First-principles data

* YTiSi (#129): r2SCAN+rVV10 density 4.45 g/cm³, energy above competing phases -32 meV/atom, cohesive energy 5.45 eV/atom
* AgMgVF6 (#74): DFT-PBE density 3.49 g/cm³, energy above competing phases 112 meV/atom, cohesive energy 4.47 eV/atom, states at Fermi level 0.46 per eV per atom
* Na2HgS2 (#12): DFT-r2SCAN density 4.11 g/cm³, energy above competing phases 22 meV/atom, cohesive energy 2.61 eV/atom
* LiHS (lithium bisulfide) (#43): DFT-r2SCAN density 1.37 g/cm³, energy above competing phases 42 meV/atom, cohesive energy 3.12 eV/atom; vs lab value: LiHS (P42/mmc): density = 1.38 g/cm³